Task: estimate the r²SCAN+U result for MnCr<sub>2</sub>VO<sub>8</sub> (space group Cmmm).
Answer: formation energy -2.12 eV/atom

Task: estimate the DFT-r2SCAN result for La<sub>2</sub>ScInO (space group P4/mmm).
Answer: interband ε2 (3 eV) 9.6 and interband ε2 (5 eV) 5.1